Calculated properties

r2SCAN meta-GGA gives MnAgIn$_{2}$Se$_{3}$S (Cm) a calculated bandgap energy of 0.00 eV. HSE06 hybrid DFT gives the ordered LaSe$_{0.8}$S$_{0.2}$(100) surface (I4/mmm) (8.5 Å film) a calculated bandgap energy of 0.00 eV.